Computed values

Crystal, Case, Functional, Remark, "Passivation reaction energy at the midgap Fermi level of amorphous InGaZnO₄, chemical potential set by F₂ molecules (negative if exothermic) [eV]", "Passivation reaction energy (negative if exothermic) from 2 HF, releasing H₂, Fermi level at mid-gap of amorphous InGaZnO₄ [eV]"
O vacancy decorated with 2 F atoms near the amorphous SiO₂/amorphous InGaZnO₄ interface, 0.8 Å into the a-InGaZnO₄ from interface 1, HISS, one site in one model; a lower structure may be missing; not checked against measurements, -5.20, 0.89